strontium gallium fluoride Sr5Ga2F16 (space group Ccce) by r²SCAN → electron mass parallel to the a-axis 0.56 m₀, electron effective mass along the b axis 0.57 m₀, m_e* along c 0.58 m₀
protactinium molybdenum oxide PaMo2O8 (space group Cm) by r²SCAN → electron effective mass along the b axis 1.3 m₀, m_e* (4° from [101]) 9.3 m₀, m_e* (22° from [10−1]) 20 m₀
C12H14N2O4S (space group Pc) by r2SCAN+rVV10 → electron effective mass along the b axis 3.8 m₀, electron mass in a direction 6° away from the perpendicular to the b–c plane 26 m₀
lithium samarium yttrium selenide Li3SmY2Se6 (space group C2/m) by r²SCAN → electron effective mass along the b axis 0.43 m₀, electron mass parallel to the a-axis 0.43 m₀, conduction-band effective mass normal to the (001) plane 0.54 m₀
C6H4Cl2N2O (space group C2/c) by r2SCAN+rVV10 → electron effective mass along the b axis 2.8 m₀, m_e* at 5° from c 25 m₀
Rb3K(CO3)2 (space group P-3m1) by r²SCAN → effective mass of electrons in the (001) plane 0.65 m₀, m_e* along c 0.46 m₀
rubidium lead antimonide RbPbSb (space group P6_3mc) by r2SCAN+rVV10 → effective mass of electrons in the (001) plane 0.25 m₀, m_e* along c 0.80 m₀
sodium lead manganese oxide NaPbMnO4 (space group Imma) by r2SCAN+U → electron effective mass along the b axis 0.35 m₀, electron mass parallel to the a-axis 0.43 m₀, m_e* along c 0.53 m₀